First-principles data

| formula | space group | theory | bulk modulus (Reuss bound) at 300 K calculated with r²SCAN [GPa] |
|---|---|---|---|
| calcium palladium oxide CaPd₃O₆ | Cmmm | r2SCAN, Reuss's bound at 300 K | 175.6 |